DFT results

We ran r²SCAN+rVV10 on the reaction Si-O + HF → Si-F + H-O of one molecule with one Si-O bond in amorphous Y2Si2O7 (at one 1.64 Å bond picked as typical, with the attacked Si bonded to 4 O, and the leaving O to 2 Si at an angle of 134° to the bond, with the molecule beside it, before it reacts) (remark: a learned potential made the glass; other bonds change too) and found that its distance between the attacked Si and the leaving O is 1.72 Å, its r(Si_attacked–F_molecule) is 2.69 Å, its F(molecule)–H(transferred) distance is 1.06 Å and its distance between the leaving O and the transferred H is 1.27 Å.